Simulation summary

V7Cr (space group I4/mmm), +3% (001) biaxial strain, out-of-plane dimension fixed by PBEsol => lowest q = 0 optical phonon frequency ν_opt (minus sign if imaginary) 140.9 cm-1
Li2BaTe2 (space group P-3m1) by PET-OMat-S+D3(BJ) (machine-learned potential) => lowest q = 0 optical phonon frequency ν_opt (minus sign if imaginary) 70.97 cm-1
Be3MgSeTe3 (space group R3m), -1.6% uniaxial strain along [0001] by GFN1-xTB (tight binding) => lowest q = 0 optical phonon frequency ν_opt (minus sign if imaginary) 48.74 cm-1
ordered Mg0.75Cd0.25O (space group Pmmm), [100] axis strained uniaxially by +1.5% by r²SCAN+D3(BJ) => lowest q = 0 optical phonon frequency ν_opt (minus sign if imaginary) 117.2 cm-1, one-third of the trace of the high-frequency dielectric tensor 3.564, polarization-averaged long-wavelength refractive index 1.888